DFT results

RPBE ΔSCF on r²SCAN+rVV10 geometries run on clean Ru(0001) surface, Ru atom (in O2Ru; bonded to 2 O, and to 2 Ru of the surface) of reacted RuO4 (split into O2Ru (on Ru) and 2 × O (on Ru)), adsorbate coverage of 0.99 per nm² (remark: its lab check passed, but had no case like this; other products may be lower; less sure for a transition metal in a compound) finished: Ru 3d5/2 core-level binding energy (CLBE, Fermi-level reference, aligned to one measured peak) = 280.96 eV, Ru 3d5/2 relative binding energy (substrate line set to zero) = 0.97 eV
r²SCAN ΔSCF on r²SCAN+rVV10 geometries run on H/Si0.5Ge0.5(100)-(2×1) with two H per dimer, one on each atom, Ru atom (in O3Ru; bonded to 3 O, and to Ge of the surface) of reacted RuO4 (split into O3Ru (on Ge and Si) and O (on Si)), adsorbate coverage of 0.82 per nm² (remark: its lab check passed, but had no case like this; one random arrangement of the alloy; its calibration, in a metal, may not carry over; other products may be lower; less sure, as electrons probably drifted into a level that the hole pulls down; less sure for a transition metal in a compound) finished: E_B(Ru 3d5/2) (adsorbate-free surface E_vac = 0, calibrated to one experimental line) = 287.70 eV
RPBE ΔSCF on r²SCAN+rVV10 geometries run on clean RuAl(110) slab, surface Ru atom (bonded to 6 Al and 4 Ru, and to P of the adsorbate; level with the adsorbate-free surface's top heavy atom; one of 2 alike) beside reacted PCl3 (split into P (on Al and Ru) and 3 × Cl (on Al and Ru)), adsorbate coverage of 1.00 per nm² (remark: its lab check passed, but had no case like this; its calibration, in a metal, may not carry over; other products may be lower) finished: Ru 3d5/2 core-level binding energy (CLBE, Fermi-level reference, aligned to one measured peak) = 279.04 eV
r²SCAN ΔSCF on r²SCAN+rVV10 geometries run on clean TiN(100) slab, Ru atom (in O3Ru; bonded to 3 O, and to N of the surface) of the adsorbed product of the step RuO4 → RuO3* + O*, adsorbate coverage of 0.86 per nm² (remark: its lab check passed, but had no case like this; may be in another magnetic state; its calibration, in a metal, may not carry over; the product may have lower forms; less sure for a transition metal in a compound) finished: Ru 3d5/2 core-level binding energy (CLBE, Fermi-level reference, aligned to one measured peak) = 279.80 eV